DFT results

At the r2SCAN level, shandite-type Co3In2S2 shows a formation enthalpy of -0.33 eV atom⁻¹. At the HSE06, on the structure from r2SCAN+rVV10, of the electrons alone, at long wavelengths level, K2BeF4 (dipotassium tetrafluoroberyllate) (Pnma, orthorhombic) shows a refractive index from the HSE06 hybrid functional of 1.382 and an optical birefringence from the HSE06 hybrid functional of 0.007. At the r2SCAN+rVV10 level, AgPt2S3 (P63mc, hexagonal) shows a net spin moment of 0.00 μ_B/atom. According to PBEsol, HfCu2Si2 (I4/mmm) (wavelength: 633, thickness: 10) has a lowest of the three principal plasma energies of 3.20 eV, a median-to-maximum ratio of the plasma frequencies along the three principal axes of 1, a reflectance R at λ = 633 nm of 56 %, a −Re(ε)/Im(ε) at a wavelength of 633 nm of 0.00, a color coordinate L* of 79 and an a* of 0.00. At the r2SCAN+rVV10 level, Na2SnO3 (disodium tin trioxide) (C2/m, monoclinic) shows a static dielectric constant κ of 8.4. According to r2SCAN, KBa3Bi2H (Imm2) has a net spin moment of 0.00 μ_B/atom. According to r2SCAN+rVV10, 2H-LiNbSe2 has a formation enthalpy of -1.25 eV atom⁻¹. According to r2SCAN+rVV10, ZnBe3I4Br4 (C2) has an average volume per atom of 31.7 Å³ per atom. At the r2SCAN level, Sc3TiS4 (Pm-3m) shows an average volume per atom of 17.4 Å³ per atom. According to r2SCAN+rVV10, Ti4O7 (tetratitanium heptaoxide) (C2/m, monoclinic) (remark: the magnetic order is undecided) has a largest local moment of 0.13 μ_B, a saturation magnetization of 0.04 T, an absolute spin polarisation at the Fermi level of 38 % and an energy of the lowest non-ferromagnetic order relative to the ferromagnetic state of 2.6 meV per magnetic atom. According to HSE06, HfI2S2 (C2/m, monoclinic) has a calculated energy gap of 2.40 eV. At the r2SCAN+rVV10 level, Ga2Mg2N (P-3m1, trigonal) shows a formation enthalpy of -0.44 eV atom⁻¹. According to r2SCAN, CdSnSCl2 (Cmcm) has a formation enthalpy of -1.03 eV atom⁻¹. At the r2SCAN+rVV10 level, MgAl2S4 (R-3m) shows a calculated Kane energy at the minimum direct band gap of 0.62 eV. According to PBEsol, Al4Ba (I4/mmm, tetragonal) has a net spin moment of 0.00 μ_B/atom. According to r2SCAN, PbBr2 (Fm-3m) has an ε_inf of 5.13.